DFT results

With r²SCAN, we obtain for a neutral Sr vacancy in BaSr2S3 in P-3m1 (24-atom cell) a mean outward displacement of first-shell atoms from the defect site of 0.146 Å and a maximum host-atom displacement of 0.163 Å.
With r²SCAN, we obtain for a neutral Rh-on-Zn antisite in Rh4CuZnGa2 in P4/mmm (32-atom cell) a mean outward displacement of first-shell atoms from the defect site of 0.015 Å and a maximum host-atom displacement of 0.016 Å.
Calculations on a neutral Fe vacancy defect (VFe) in FeIrRhPd in P4mm (32-atom cell) with r²SCAN yield a mean outward displacement of first-shell atoms from the defect site of -0.033 Å and a maximum host-atom displacement of 0.081 Å.
With r²SCAN, we obtain for a neutral Sc vacancy (site 4 of 4) in Sc9HfAl2 in P4/mmm (24-atom cell) a mean outward displacement of first-shell atoms from the defect site of -0.009 Å and a maximum host-atom displacement of 0.224 Å.
Calculations on a neutral Te vacancy (site 1 of 4) in MgCd5Te6 in R3 (24-atom cell) with r²SCAN yield a mean outward displacement of first-shell atoms from the defect site of -0.404 Å and a maximum host-atom displacement of 0.819 Å.
Calculations on a neutral W vacancy in W3Ni2N in P4132 (24-atom cell) with r²SCAN (remark: doubtful: the result may have an error that comes from the set-up or the analysis) yield a mean outward displacement of first-shell atoms from the defect site of -0.068 Å.
Calculations on a neutral As vacancy defect (VAs) (site 1 of 2) in Ga₃PAsSb in P3m1 (36-atom cell) with r²SCAN yield a mean outward displacement of first-shell atoms from the defect site of -0.327 Å and a maximum host-atom displacement of 0.372 Å.
With r²SCAN, we obtain for a neutral Ti-on-Sc antisite (TiSc) (next to 4 Ti and 8 Zr) in Sc₂HfZr₄Ti in P4/mmm (32-atom cell) a mean outward displacement of first-shell atoms from the defect site of -0.077 Å and a maximum host-atom displacement of 0.125 Å.
Calculations on a neutral Al-on-In antisite (AlIn) (site 2 of 2) in In₃Ga₃Al₂P₈ in Pmm2 (64-atom cell) with r²SCAN yield a mean outward displacement of first-shell atoms from the defect site of -0.144 Å and a maximum host-atom displacement of 0.152 Å.
With r²SCAN, we obtain for a neutral In-on-Zr antisite (InZr) (site 2 of 5) in ordered Zr₃In₀.₇₅Ga₀.₂₅ in P4/mmm (32-atom cell) a mean outward displacement of first-shell atoms from the defect site of -0.033 Å and a maximum host-atom displacement of 0.074 Å.
With r²SCAN, we obtain for a neutral W vacancy in WCr2PtN in P4/mmm (40-atom cell) a mean outward displacement of first-shell atoms from the defect site of 0.002 Å and a maximum host-atom displacement of 0.150 Å.
With r²SCAN, we obtain for a neutral Pb-on-Te antisite (PbTe) in Pb₂CdSTe₂ in P-3m1 (24-atom cell) a mean outward displacement of first-shell atoms from the defect site of 0.038 Å and a maximum host-atom displacement of 0.168 Å.